Calculated properties

With GGA-PBEsol, we obtain for Heusler ScPd2In a density of electronic states g(E) within roughly 0.2 eV on either side of the Fermi level of 0.496 states/eV per atom, a Fermi velocity averaged over the Fermi surface of 6.432 10⁵ m/s, a G_H of 42.41 GPa, a Hill-averaged Young's modulus of 115.3 GPa, an elastic stiffness constant C11 of 163.5 GPa and an elastic stiffness constant C12 of 123.3 GPa.
With PET-OMat-S (machine-learned potential), we obtain for K3BrO in No. 221 a cell volume per atom of 29 Å3/atom.
With PBE+SOC, we obtain for B2 CoAl in Pm-3m a density of electronic states g(E) within roughly 0.4 eV on either side of the Fermi level of 0.419 states/eV per atom.
With MACE-MPA-0 (machine-learned potential), we obtain for WVC2 in No. 160 a bulk modulus B_0 of 196 GPa.